Hg2Br3I [Cm], at 0.5 GPa by DFT-LDA (remark: doubtful: it relaxed to a cell whose proportions differ from the given one's by over 8%; without LO-TO splitting) -> maximum zone-center phonon frequency (no LO-TO splitting) 148 cm^-1
Ge₂Si₃ [R3m] by HSE06 hybrid DFT -> theoretical minimum vertical band gap 1.728 eV
MoW₃ [Cmmm] by HSE06 hybrid DFT -> atomic volume 15.7 Å3/atom
SrYAuS3 [Cmcm] by HSEsol -> theoretical band gap 2.49 eV
TlLaHgBr6 [P312], at 1 GPa by HSEsol (remark: without LO-TO splitting) -> maximum zone-center phonon frequency (no LO-TO splitting) 169 cm^-1
V₂WTaS₈ [Pmm2], (010) biaxial strain, ε∥ = +2.4%, ε⊥ = 0 by rVV10 -> density of states within about 0.4 eV of the Fermi energy 0.471 states/eV per atom, spin polarization near the Fermi level -15.08 %, largest single-site spin moment (m_max) 1.131 Bohr magnetons, E_strain 14.97 meV/atom, average in-plane normal stress (+ tensile, − compressive) 5.087 GPa
TeAt [P1̄] by rVV10 -> atomic volume 49.1 Å3/atom
SnCaC₄N₄S₄ [C2], lattice parameters set to CaPbC₄N₄S₄ values by HSE06 hybrid DFT -> average nearest-neighbour interatomic distance 1.494 Å